According to r²SCAN+rVV10 with HSE06 band edges, a substitutional sulfur impurity at the oxygen site in dipotassium sodium citrate (P1̄, triclinic) (site 2i at 0.41 0.09 0.2, in equilibrium with the phases into which the crystal would decompose) (remark: further charges may be stable) has a formation energy with Fermi level in mid gap of 1.08 eV.

At the r²SCAN+rVV10 with HSE06 band edges level, an oxygen vacancy in C₁₈H₆F₆N₂O₄ (P2₁/c, monoclinic) (site 4e at 0.18 0.66 0.31, in equilibrium with the phases into which the crystal would decompose) shows a formation energy with Fermi level in mid gap of 1.06 eV.